When Ir₂Si (P6₃/mmc) (at 20 GPa) is calculated with rSCAN, the electronic DOS in a window of about ±0.2 eV centered on the Fermi energy is 0.429 states/eV per atom.

When InPdLi₂ (F4̄3m) (on the lattice of Li2PdAl) is calculated with SCAN, the electronic DOS in a window of about ±0.2 eV centered on the Fermi energy is 0.312 states/eV per atom and the average Fermi velocity is 10.12 10⁵ m/s.

When PbMgO₂ (P4mm) is calculated with LDA (VWN), the CBM effective mass is 0.58 m0.

When NbO2 (I41/a) (-0.8% uniaxial strain along [001]) is calculated with PET-OMat-S (machine-learned potential), the volume per atom is 12 Å3/atom.